Simulation summary

At the optB88-vdW//r2SCAN+rVV10 level, tris(methylcyclopentadienyl)yttrium adsorbed on a full inhibitor layer of (dimethylamino)trimethylsilane (bound by SiMe3(NMe2) + H* → SiC3H9* + C2H7N; 2.8 per nm²), less one molecule per cell, on a-SiO₂ (4.1 OH/nm²) (1.45 nm² of surface per supercell) (remark: not checked against measurements; one patch of a glass that a learned potential made; the slab has a lower form) shows a ΔE_ads for the molecularly adsorbed state (negative = stable) of -1.27 eV.
According to transition-state theory on ωB97M-V//r2SCAN+rVV10, the reaction O-H* + Hf(NMe2)4 → O-Hf(NMe2)3* + HNMe2 (Hf(NMe2)4 = tetrakis(dimethylamido)hafnium) at a full inhibitor layer of bis(dimethylamino)dimethylsilane (bound by SiMe2(NMe2)2 + H* → SiC4H12N* + C2H7N; 1.7 per nm²) on a-HfO₂ (6.7 OH/nm²) (1.19 nm² supercell, gas pressure 10 Pa) (remark: not checked against measurements; from a constrained structure, not a true saddle; includes a rearrangement of the surface; one patch of a glass that a learned potential made; the top may be a constrained point on the way into the layer; with estimated vibrations) has a common logarithm of the net per-site reaction rate in s⁻¹ at 150 °C, competition from other reactions ignored of -5.5, a common logarithm of the net per-site reaction rate in s⁻¹ at 250 °C, competition from other reactions ignored of -5.8 and a common logarithm of the net per-site reaction rate in s⁻¹ at 350 °C, competition from other reactions ignored of -5.9.
According to r2SCAN+rVV10, MoF6 adsorbed on 0.50 ML O/W(110) in the (2×1) phase (3-fold hollow sites) (1.13 nm² of surface per supercell) (remark: includes a rearrangement of the surface) has a nearest-neighbour distance from the molecule's Mo to surface W of 3.08 Å.
At the optB88-vdW//r2SCAN+rVV10 level, the reaction Hf(NMe2)4 → Hf(NMe2)3* + NMe2* (Hf(NMe2)4 = tetrakis(dimethylamido)hafnium) at a full inhibitor layer of butyltrihydroxysilane (bound by Si(nBu)(OH)3 → SiC4H11O3* + ½ H2; 5.4 per nm²) on clean Cu(111) (1.48 nm² of surface per supercell) (remark: not checked against measurements; a surface atom is drawn up, over an unknown barrier; from a constrained structure, not a true saddle; its electronic state is in doubt; the reference layer relaxed to a lower form) shows a transition-state energy relative to the separated reactants of 2.79 eV and an activation energy Ea referenced to the adsorbed state of 3.51 eV.
According to rev-vdW-DF2//r2SCAN+rVV10, the reaction Hf(NMe2)4 → C8H23HfN4* + H* (by C-H scission; Hf(NMe2)4 = tetrakis(dimethylamido)hafnium) on clean Ru(101̄0) (0.92 nm² of surface per supercell) (remark: not checked against measurements; its electronic state is in doubt; r2SCAN+rVV10's magnetism here may be an artefact) has a reaction energy before product desorption, relative to the separated reactants of -4.55 eV.
At the rev-vdW-DF2//r2SCAN+rVV10 level, the reaction Ru(acac)2(CO)2 → C12H13O6Ru* + H* (by C-H scission, with the H going to the surface's N; Ru(acac)2(CO)2 = bis(acetylacetonato)dicarbonylruthenium) at a full inhibitor layer of aniline (bound by aniline → C6H6N* + ½ H2; 4.5 per nm²), less one molecule per cell, on pristine TiN(100) (1.78 nm² of surface per supercell) (remark: not checked against measurements; an unconfirmed saddle) shows a transition-state energy relative to the separated reactants of 1.35 eV, an activation energy Ea referenced to the adsorbed state of 1.99 eV and an increase in TS energy caused by the inhibitor, relative to the uninhibited surface, each at its best site of 2.88 eV.
According to rev-vdW-DF2//r2SCAN+rVV10, the reaction Mo(PhEt)2 → Mo(PhEt)* + PhEt (Mo(PhEt)2 = bis(ethylbenzene)molybdenum) on 4H-SiC(0001), with one OH on each top Si atom (0.98 nm² cell) (remark: not checked against measurements; on the hexagonally stacked one of this polytype's two terraces) has an overall energy change of reaction from isolated reactants to isolated products of 1.20 eV.
At the rev-vdW-DF2//r2SCAN+rVV10 level, the reaction [C7H5O2]* + Hf(NMe2)4 → NMe2* + [C7H5O2]Hf(NMe2)3 (Hf(NMe2)4 = tetrakis(dimethylamido)hafnium) at a full inhibitor layer of benzoic acid (bound by PhCOOH + NH2* → C7H5O2* + NH3; 4.3 per nm²), less one molecule per cell, on a-Si₃N₄ slab terminated by NH₂ (4.3 nm⁻²) and NH (4.3 nm⁻²) (1.16 nm² of surface per supercell) (remark: not checked against measurements; from a constrained structure, not a true saddle; its edge-sharing tetrahedra may be unusually reactive; one patch of a glass that a learned potential made; the slab has a lower form) shows a transition-state energy relative to the separated reactants of 3.92 eV and an activation energy Ea referenced to the adsorbed state of 4.58 eV.